When tetragonal Al₄V₂Hf in I4/mmm is calculated with PBEsol, the softest optical mode frequency at q = 0 (negative if unstable) is 103.3 1/cm.
We ran r2SCAN on β-molybdenum digermanide (uniaxial strain ε = -1.2% along [100]) and found that its softest optical mode frequency at q = 0 (negative if unstable) is 190.3 1/cm.
When orthorhombic Al₅N₂As₃ in Imm2 (at the lattice parameters of Ga₅N₂As₃) is calculated with r2SCAN, the softest optical mode frequency at q = 0 (negative if unstable) is 96.02 1/cm.
We ran r2SCAN on tetragonal Cu₄Ti₃ in I4/mmm (uniaxial strain ε = +1% along [001]) and found that its softest optical mode frequency at q = 0 (negative if unstable) is 116.3 1/cm.
When LaSbO4 in I41/a is calculated with PBEsol, the softest optical mode frequency at q = 0 (negative if unstable) is 76.39 1/cm.
When rutile germanium oxide ([001]–[100] shear strain: +4.5%) is calculated with MACE-MPA-0 (machine-learned potential), the softest optical mode frequency at q = 0 (negative if unstable) is 158.0 1/cm.
We ran r2SCAN on rhombohedral MgPbSSe in R3m and found that its softest optical mode frequency at q = 0 (negative if unstable) is 66.78 1/cm, its lattice thermal conductivity at 300 K, averaged over x, y and z is 1.427 W m-1 K-1, its in-plane (⊥ c) lattice thermal conductivity at 300 K is 1.427 W m-1 K-1 and its average lattice thermal conductivity of the isotopically pure crystal at 300 K is 1.432 W m-1 K-1.
When tetragonal Zn₆MoZr in P4/mmm is calculated with PBEsol, the softest optical mode frequency at q = 0 (negative if unstable) is -25.18 1/cm.